{"compound": "rhombohedral CoAuSe2", "space_group": "R-3m, no. 166", "system": "n-type conduction", "method": "HSE06 + SOC", "Seebeck coefficient (1e+18 cm⁻³ doping, 600 K) [μV/K]": -194, "Seebeck coefficient (1e+19 cm⁻³ doping, 600 K) [μV/K]": -422, "Seebeck coefficient (1e+20 cm⁻³ doping, 600 K) [μV/K]": -260, "Seebeck coefficient (1e+21 cm⁻³ doping, 600 K) [μV/K]": -111}
{"compound": "AgAlTeSe", "space_group": "Cc", "method": "r2SCAN and r2SCAN+rVV10", "remark": "signs depend on the cell's orientation", "42 component of the linear electro-optic tensor r [pm/V]": -2.98, "51 component of the linear electro-optic tensor r [pm/V]": 2.89, "23 component of the linear electro-optic tensor r [pm/V]": -2.64, "13 component of the linear electro-optic tensor r [pm/V]": 2.55, "53 component of the linear electro-optic tensor r [pm/V]": 1.12, "11 component of the linear electro-optic tensor r [pm/V]": 0.97}
{"compound": "monoclinic BEL", "space_group": "C2/c, no. 15", "system": "n-type conduction", "method": "r2SCAN + SOC", "maximum PF/τ at 300 K [×10¹⁰ W/(m K² s)]": 13, "maximum PF/τ at 600 K [×10¹⁰ W/(m K² s)]": 20, "maximum PF/τ at 900 K [×10¹⁰ W/(m K² s)]": 20}
{"compound": "orthorhombic CuCoGaO4", "space_group": "Imma, no. 74", "method": "r2SCAN+U", "mean on-site force constant Φii of Cu [N/m]": 299, "mean on-site force constant Φii of Co [N/m]": 201, "mean on-site force constant Φii of Ga [N/m]": 271, "mean on-site force constant Φii of O [N/m]": 212}